| Compound | Space group | Case | Method | Result |
|---|---|---|---|---|
| Si2CGe | Fmm2 | under uniaxial strain of -2.4% in the [001] direction | r²SCAN | longest Si bond length in the first coordination shell 1.920 Å; mean ε_trans 0.584 % |
| GeSi3 | Cc | +3% uniaxial strain along [100] | r²SCAN | longest Si bond length in the first coordination shell 2.464 Å; mean ε_trans -0.527 % |
| SnSi3 | Cmcm | - | GGA-PBEsol | longest Si bond length in the first coordination shell 2.521 Å |
| PdSiS3 | C2/m | under uniaxial strain of -0.75% in the [010] direction | r2SCAN+rVV10 | longest Si bond length in the first coordination shell 2.151 Å; mean ε_trans 0.240 % |